DFT results

## HfTiMoNi in P4mm, (110) surface, 9.0 Å film
optPBE-vdW results
D(E) averaged from about 0.2 eV below to about 0.2 eV above EF: 1.136 states/eV per atom

## Ti₂Mo₆CN₃ in C2
DFT-r2SCAN results
D(E) averaged from about 0.4 eV below to about 0.4 eV above EF: 0.447 states/eV per atom

## Ru₄Al₃B₂ in P4/mmm, Ge dopant on an Al site (GeAl) (next to 2 Al, 4 B and 8 Ru), sublattice concentration 1/12
MS-PBEl results
remark: doubtful: it includes the strain energy of another functional's geometry
substitution energy E_sub: 2.22 eV

## Nb₅W₂ in I4/mmm
r2SCAN+SOC results
D(E) averaged from about 0.2 eV below to about 0.2 eV above EF: 0.947 states/eV per atom

## Pd4CuAl3 in P4/mmm, (110) surface, 4.3 Å film
PET-OMAD-S (machine-learned potential) results
surface energy σ: 1.35 J m⁻²

## LaNi₆Si₄ in P6̄m2, neutral vacancy on the Ni sublattice (VNi) (12-fold site), supercell size: 33 atoms, reference: pure elements
optPBE-vdW results
remark: doubtful: it includes the strain energy of another functional's geometry
defect formation energy: 1.32 eV

## MnCoGa in I4mm, (110) surface, 8.3 Å film
DFT-PBEsol results
net magnetic moment μ: 1.33 μB per atom

## Sr₂CN₂F₂(112̄0) surface in P3̄m1, 10.0 Å thick film
r2SCAN+SOC results
conduction band minimum below the vacuum level: 0.78 eV

## LaYSc₆ in P6̄m2, neutral antisite La on the Sc sublattice (LaSc) (site 2 of 2), supercell size: 24 atoms, reference: pure elements
r2SCAN+SOC results
remark: doubtful: it includes the strain energy of another functional's geometry
defect formation energy: 0.04 eV

## ordered PdIn₀.₅Ga₀.₅ in P4/mmm, Si dopant on an In site (SiIn), sublattice concentration 1/8
DFT-r2SCAN results
unit-cell parameter a: 3.086 angstrom
c lattice constant: 6.657 angstrom
average distance from the dopant site to its 14 nearest neighbors: 2.950 angstrom
per-atom volume change ΔV/V0: -0.934 %

## Ca₄RhAg₃(101̄0) surface in R3̄m, 4.4 Å thick film
DFT (LDA) results
electron work function: 1.97 eV

## Ca2Ta2O7 in Fd-3m, Ga substituting for Ca, 1 in 8
SG4 results
remark: doubtful: it includes the strain energy of another functional's geometry
substitution energy E_sub: 4.51 eV

## Ge₃S₂Se in P2₁/m
DFT-HSE06 results
calculated maximum gap around the Fermi energy: 0.892 eV
calculated gap between the highest occupied and lowest unoccupied levels: 0.892 eV

## Mg₂VI₆ in C2/m, atomically thin sheet, 2 layers thick
HSE06+D3(BJ) results
ionization energy: 6.41 eV

## CuSbSnS₄ in Imma
rev-vdW-DF2 results
D(E) averaged from about 0.4 eV below to about 0.4 eV above EF: 0.256 states/eV per atom

## ordered AlAs₀.₃P₀.₅Sb₀.₂ in Pm
PET-OMat-S (machine-learned potential) results
bulk modulus B: 79 GPa